[DFT-r2SCAN] CuAg2In7 in I4/mmm, tetragonal, spin polarization neglected: ρ = 7.87 g/cm3, crystal binding energy relative to isolated atoms = 2.65 eV/atom, density of states at the Fermi level = 0.347 per eV per atom
[DFT-r2SCAN] BiSbTe2Se in R3m, rhombohedral: ρ = 6.61 g/cm3, decomposition energy ΔEd (compound minus competing phases) = 1 meV atom⁻¹, crystal binding energy relative to isolated atoms = 2.64 eV/atom
[r2SCAN+rVV10] c-Zr3N4 in I-43d, cubic: ρ = 7.09 g/cm3, decomposition energy ΔEd (compound minus competing phases) = 42 meV atom⁻¹, crystal binding energy relative to isolated atoms = 7.12 eV/atom; vs expt.: density 7.15 g/cm³ (cubic (c-Zr3N4))
[DFT-PBEsol] Hf2Ti3RhSb3 in P6_3/mcm, hexagonal: ρ = 9.65 g/cm3, decomposition energy ΔEd (compound minus competing phases) = 143 meV atom⁻¹, density of states at the Fermi level = 0.96 per eV per atom
[HSE06+D3] As2Te in R-3, rhombohedral: ρ = 6.47 g/cm3, decomposition energy ΔEd (compound minus competing phases) = 191 meV atom⁻¹
[DFT-r2SCAN] YRh4B4 in P4_2/n, tetragonal: ρ = 8.11 g/cm3, decomposition energy ΔEd (compound minus competing phases) = 6 meV atom⁻¹, crystal binding energy relative to isolated atoms = 6.28 eV/atom, density of states at the Fermi level = 0.24 per eV per atom
[r2SCAN+rVV10] Na3Bi4O4Cl7 in I4/mmm: ρ = 5.61 g/cm3, decomposition energy ΔEd (compound minus competing phases) = 23 meV atom⁻¹, crystal binding energy relative to isolated atoms = 3.59 eV/atom
[DFT-r2SCAN] InAl3Bi4 in I-42m, tetragonal: ρ = 6.35 g/cm3, decomposition energy ΔEd (compound minus competing phases) = 3 meV atom⁻¹, crystal binding energy relative to isolated atoms = 2.81 eV/atom, density of states at the Fermi level = 0.00 per eV per atom
[DFT-r2SCAN] Al2Si5As2 in P3m1, trigonal: ρ = 2.98 g/cm3, decomposition energy ΔEd (compound minus competing phases) = 42 meV atom⁻¹
[r2SCAN+D4] HfI in P4/nmm, tetragonal: ρ = 9.09 g/cm3, decomposition energy ΔEd (compound minus competing phases) = 399 meV atom⁻¹, density of states at the Fermi level = 0.42 per eV per atom
[DFT-r2SCAN] CrRh3O6 in R-3, rhombohedral: ρ = 7.32 g/cm3, decomposition energy ΔEd (compound minus competing phases) = 22 meV atom⁻¹, crystal binding energy relative to isolated atoms = 4.94 eV/atom
[DFT-r2SCAN] Hf2S in P63/mmc: ρ = 11.13 g/cm3, decomposition energy ΔEd (compound minus competing phases) = -43 meV atom⁻¹, density of states at the Fermi level = 0.37 per eV per atom; vs expt.: density 11 g/cm³ (x-ray)